We ran PET-MAD-S 1.6 (machine-learned potential) on the (0 0 1) facet of Ag₄Au₄Pd (space group I4/mmm, No. 139) (6.0 Å thick film) and found that its surface energy per unit area is 1.2 J m-2.
When the (0 0 1) facet of TiBaO₃ (space group C2/m, No. 12) (12.1 Å thick film) is calculated with GAM (remark: doubtful: it includes the strain energy of another functional's geometry), the surface energy per unit area is 0.6 J m-2.
We ran PET-OMat-S (machine-learned potential) on the (1 0 0) facet of AlIn₂PSb₂ (space group I4̄m2, No. 119) (8.8 Å thick film) and found that its surface energy per unit area is 0.4 J m-2.
We ran r2SCAN+SOC on the (112̄0) facet of GaTi₂C MAX phase (7.6 Å thick film) (remark: doubtful: it includes the strain energy of another functional's geometry) and found that its surface energy per unit area is 2.5 J m-2.